First-principles data

Within LDA on r2SCAN+rVV10 geometries, the 180° domain wall on (010) in polar orthorhombic (Pca21) Hf₀.₅Zr₀.₅O₂ (with the tetragonal pattern kept and the polar layers in register, cations ordered in planes that alternate along c) (remark: not checked against measurements; may be far too low, as this method favours a form midway through the step) is found to have a domain-wall migration barrier for a one-step shift of the whole wall, with O staying in its cation tetrahedron of 23.6 mJ/m².

Within LDA on r2SCAN+rVV10 geometries, the 180° domain wall on (010) in polar orthorhombic (Pca21) ZrO₂ (with the tetragonal pattern kept and the polar layers in register) (remark: not checked against measurements; may be far too low, as this method favours a form midway through the step) is found to have a domain-wall migration barrier for a one-step shift of the whole wall, with O staying in its cation tetrahedron of 53.9 mJ/m².

Within HSE06 on r2SCAN+rVV10 geometries, the 180° domain wall on (11-20) in R3c LiTaO3 (the Y wall, at -2% biaxial strain across the polar axis) (remark: not checked against measurements) is found to have a domain-wall migration barrier per unit area of 31.1 mJ/m².